Simulation summary

[PET-MAD-S 1.6+D3(BJ) (machine-learned potential)] AgSbF₂Br₂ [Pmn2₁] (remark: doubtful: it relaxed to a cell whose proportions differ from the given one's by over 8%; without LO-TO splitting): top optical phonon = 513 cm-1
[GW (G0W0 from PBE)] copper monobromide (CuBr) [Fm3̄m]: calculated band gap = 0.65 eV; vs experimental value: CuBr (zincblende, F-43m): band gap = 2.98 eV